Calculated properties

## atomic H adsorbed on Ni-terminated δ-Ni2Si(100) (axes b < a < c) precovered with 13.4 Si per nm², 1.05 nm² cell
rev-vdW-DF2 results
remark: the surface itself rearranges
shortest bond from adsorbate H to surface Si: 1.50 Å

## low-cristobalite SiO2(101) (single-silanol coverage: 4.9 nm⁻²), band of the C-O stretch of CO bonded to Ru (the higher in wavenumber of 2 such; one mode per cell) at the reacting site after the step O-Ru(C5H5)(CO)2* + H2O → O-Ru(OH)(CO)2* + CpH (earlier: RuCpEt(CO)2 binds at O-H and loses Et as C2H6), in-plane cell area of 1.6 nm²
r²SCAN+rVV10 results
remark: such values missed their lab check in r2SCAN+rVV10; the product may have lower forms
harmonic wavenumber: 2140 cm-1
harmonic wavenumber with D in place of H: 2141 cm-1

## 5-fold site of α-AlF3(01-12), ligand transfer F* + SiCl(CH3)3 → Cl* + SiF(CH3)3, which hands Cl to a top Al atom (originally bonded to 5 F), surface area of 1.92 nm² per cell
r²SCAN+rVV10 results
remark: this method missed its lab check on barriers
activation barrier (from the adsorbed state): 0.61 eV
transition-state energy (relative to the separated reactants): -0.54 eV
reverse barrier (from the adsorbed products): 0.66 eV

## CF3COOH adsorbed at the bare (-111) face of monoclinic HfO2, 0.76 intact molecules per nm²
rev-vdW-DF2//r²SCAN+rVV10 results
remark: not checked against measurements; at best metastable, as a reacted form is lower in r2SCAN+rVV10; a bond of the surface opens
adsorption energy (negative if bound): -1.88 eV